With rVV10, we obtain for ZrS3 (P21/m, No. 11) (ε_[010] = +1.5%, uniaxial) (remark: without LO-TO splitting) a highest zone-center phonon of 500 cm⁻¹. Experimentally, unstrained ZrS3 (ZrSe3 type, P21/m) has a highest zone-centre phonon of 530 cm⁻¹ (Ag mode, S-S pair stretch, Raman).

Calculations on HfVI6 (P-31m) with DFT-LDA (remark: not the ground state; without LO-TO splitting) yield a highest zone-center phonon of 227 cm⁻¹.

With GGA-PBEsol, we obtain for ZrCuSi2 (P4/nmm, No. 129) (remark: without LO-TO splitting) a highest zone-center phonon of 365 cm⁻¹.

Calculations on Li2AgAsS4 (I-42m, No. 121) with r²SCAN+D4 (remark: without LO-TO splitting) yield a highest zone-center phonon of 413 cm⁻¹.